Calculated properties

* Ru(0001)-p(2×2)-O (θ = 1/4, hcp sites), surface Ru atom (bonded to 9 Ru, and to O and C of the adsorbate; 1.2 Å below the adsorbate-free surface's top heavy atom; one of 3 alike) beside intact adsorbed tricarbonyl(1,3-cyclohexadiene)ruthenium, coverage 0.99 per nm²: r2SCAN ΔSCF on r2SCAN+rVV10 geometries (remark: its lab check passed, but had no case like this) Ru 3d5/2 binding energy (referenced to the Fermi level, calibrated to one measured line) 279.83 eV, Ru 3d5/2 chemical shift referenced to the substrate's own Ru 3d5/2 line -0.17 eV, initial-state contribution to the Ru 3d5/2 core-level shift relative to the substrate peak -0.15 eV, final-state (screening) contribution to the Ru 3d5/2 binding energy shift from the substrate line -0.02 eV